When the reaction Ru(chd)(CO)2* → Ru(chd)(CO)* + CO* on Ru(0001) (chd: 1,3-cyclohexadiene) is calculated with harmonic transition-state theory on r2SCAN+rVV10//rev-vdW-DF2 (remark: the same calculation in rev-vdW-DF2 missed its lab check on barriers), the log10 of the forward rate constant in s⁻¹ (200 °C) is 9.0, the log10 of the forward rate constant in s⁻¹ (300 °C) is 9.8, the log10 of the forward rate constant in s⁻¹ (400 °C) is 10.3 and the log10 of the backward rate constant in s⁻¹ (300 °C, per site at unit coverages) is 6.7.
We ran harmonic transition-state theory on r2SCAN+rVV10//rev-vdW-DF2 on the elementary step HCOO* + * → HCO* + O* on Mo(321) (remark: the same calculation in rev-vdW-DF2 missed its lab check on barriers) and found that its log10 of the forward rate constant in s⁻¹ (200 °C) is 8.9, its log10 of the forward rate constant in s⁻¹ (300 °C) is 9.5, its log10 of the forward rate constant in s⁻¹ (400 °C) is 10.0 and its log10 of the backward rate constant in s⁻¹ (300 °C, per site at unit coverages) is -2.4.
When the ligand-elimination step RhH* + H* → Rh* + H$_{2}$* on Rh(111) is calculated with harmonic transition-state theory on RPBE//rev-vdW-DF2, the log10 of the forward rate constant in s⁻¹ (200 °C, per site at unit coverages) is 6.5, the log10 of the forward rate constant in s⁻¹ (300 °C, per site at unit coverages) is 7.9, the log10 of the forward rate constant in s⁻¹ (400 °C, per site at unit coverages) is 8.8 and the log10 of the backward rate constant in s⁻¹ (300 °C, per site at unit coverages) is 12.6.
When the migration of the cyclic ligand from Co(cyclo[CCHCHCHCH])* onto the Al/Co-terminated CoAl(110) surface, leaving a bare Co adatom is calculated with harmonic transition-state theory on RPBE//rev-vdW-DF2 (remark: the saddle has no imaginary mode on a rigid slab), the log10 of the forward rate constant in s⁻¹ (200 °C) is 4.8, the log10 of the forward rate constant in s⁻¹ (300 °C) is 6.3 and the log10 of the forward rate constant in s⁻¹ (400 °C) is 7.4.
We ran harmonic transition-state theory on rev-vdW-DF2 on C$_{2}$H$_{2}$* → 2 CH* on Ir(111) (remark: this method missed its lab check on barriers) and found that its log10 of the forward rate constant in s⁻¹ (200 °C) is 6.7, its log10 of the forward rate constant in s⁻¹ (300 °C) is 7.7, its log10 of the forward rate constant in s⁻¹ (400 °C) is 8.5, its log10 of the backward rate constant in s⁻¹ (300 °C, per site at unit coverages) is 1.8 and its log10 of the reaction probability per collision from the gas (300 °C) is 0.0.
We ran harmonic transition-state theory on r2SCAN+rVV10//rev-vdW-DF2 on the surface reaction Hf(NH)Cl$_{3}$(ads) → Hf(HCl)NCl$_{2}$(ads) on HfN(100) with Hf/N termination (remark: the same calculation in rev-vdW-DF2 missed its lab check on barriers; the program warned about an electronic state; probably too high; no saddle, and the path may rise further) and found that its log10 of the forward rate constant in s⁻¹ (200 °C) is -21.2, its log10 of the forward rate constant in s⁻¹ (300 °C) is -15.0 and its log10 of the forward rate constant in s⁻¹ (400 °C) is -10.7.
We ran harmonic transition-state theory on r2SCAN+rVV10//rev-vdW-DF2 on the elementary step CH$_{2}$N* + * → HCN* + H* on C54-TiSi$_{2}$(111) with Si termination (remark: the same calculation in rev-vdW-DF2 missed its lab check on barriers) and found that its log10 of the forward rate constant in s⁻¹ (200 °C) is 7.7, its log10 of the forward rate constant in s⁻¹ (300 °C) is 8.6, its log10 of the forward rate constant in s⁻¹ (400 °C) is 9.3 and its log10 of the backward rate constant in s⁻¹ (300 °C, per site at unit coverages) is 9.0.
When the reaction MoCl5* → MoCl4* + Cl* on Si-terminated hexagonal MoSi2(10-11) is calculated with harmonic transition-state theory on r2SCAN+rVV10//rev-vdW-DF2 (remark: the same calculation in rev-vdW-DF2 missed its lab check on barriers; the surface itself rearranges; it probably has a faster way to split), the log10 of the forward rate constant in s⁻¹ (200 °C) is 9.8, the log10 of the forward rate constant in s⁻¹ (300 °C) is 10.4, the log10 of the forward rate constant in s⁻¹ (400 °C) is 10.8, the log10 of the backward rate constant in s⁻¹ (300 °C, per site at unit coverages) is 5.1 and the log10 of the reaction probability per collision from the gas (300 °C) is 0.0.
We ran harmonic transition-state theory on rev-vdW-DF2 on the reaction CH3C* → CH2C* + H* on Pt(111) (remark: this method missed its lab check on barriers) and found that its log10 of the forward rate constant in s⁻¹ (200 °C) is 2.1, its log10 of the forward rate constant in s⁻¹ (300 °C) is 3.9, its log10 of the forward rate constant in s⁻¹ (400 °C) is 5.3 and its log10 of the backward rate constant in s⁻¹ (300 °C, per site at unit coverages) is 6.2.
We ran harmonic transition-state theory on r2SCAN+rVV10//rev-vdW-DF2 on the reaction CH3NC(CH2)N* → CH2NC(CH2)N* + H* on Si-terminated NiSi2(111) (remark: the same calculation in rev-vdW-DF2 missed its lab check on barriers) and found that its log10 of the forward rate constant in s⁻¹ (200 °C) is 0.9, its log10 of the forward rate constant in s⁻¹ (300 °C) is 3.1, its log10 of the forward rate constant in s⁻¹ (400 °C) is 4.6 and its log10 of the backward rate constant in s⁻¹ (300 °C, per site at unit coverages) is 6.1.